Calculated properties

Compound, System, Functional, Remark, Smallest bond length d(B–H) [Å], Distance from B to its farthest bonded H neighbor [Å], Vertical distance above the highest heavy atom of the adsorbate-free surface [Å]
unpassivated silicon (100) in the p(2×2) tilted-dimer structure, "B atom (in B2H6; bonded to 4 H) of reacted B2H6 (rearranged), adsorbed at an areal density of 0.85/nm²", r²SCAN+rVV10, other products may be lower, 1.19, 1.33, 2.0